{"compound": "In5GaTe2Se4", "space_group": "P3m1", "system": "+1.5% uniaxial strain along [11-20]", "method": "HSE06@PBE", "remark": "doubtful: the gap is so narrow that the bands may be crossed or inverted", "calculated minimum direct band gap [eV]": 0.031}